Simulation summary

compound	space group	system	theory	result
SeO2	Pbca	-	r2SCAN+rVV10	net magnetic moment 0.0 μB per atom
RuTe2	Pa-3	(100) surface	r2SCAN+rVV10	ionization potential 5.1 eV
Ta2MnAl3	R-3m	-	DFT-r2SCAN	density 9.05 g/cm³; energy above competing phases -30 meV/atom; cohesive energy 5.35 eV/atom; states at Fermi level 0.50 per eV per atom
Ru2PtZn6	I4/mmm	-	DFT-r2SCAN	density 10.64 g/cm³; energy above competing phases 130 meV/atom; cohesive energy 3.16 eV/atom; states at Fermi level 0.48 per eV per atom
tetragonal AgHg$_3$Pd$_4$	No. 123	-	DFT-r2SCAN	formation energy -0.2 eV per atom
monoclinic Ac$_2$HfMgTe$_6$(120) surface	No. 14	-	r2SCAN+rVV10	surface energy 0.6 J/m²
Cu2Pt3B	No. 212	-	DFT-r2SCAN	volume 13 Å³ per atom
trigonal MgN$_2$Zr	No. 156	-	DFT-r2SCAN	shear modulus 74 GPa; Young's modulus 194 GPa
trigonal Ga$_5$InSb$_{29}$	No. 156	-	r2SCAN+rVV10	mean surface energy of the equilibrium shape 0.47 J/m²; share of the equilibrium shape on its main form of face 32 %; flatness of the equilibrium shape 1.49; elongation of the equilibrium shape 1; sphericity of the equilibrium shape 0.90; formation energy of a 5 nm particle 0.083 eV per atom
Sb2AsS2	C2/m	-	r2SCAN+D4	shear modulus 21 GPa; Young's modulus 52 GPa
cubic AlCo$_4$Fe$_3$	No. 229	-	DFT-r2SCAN	largest atomic moment 3.05 μB; magnetisation 1.90 T; size of the spin polarisation at Fermi level 62 %; lead of parallel spins over the best other order 205 meV per magnetic atom
RuPrGe2(110)	No. 63	-	DFT-r2SCAN	surface energy 1.1 J/m²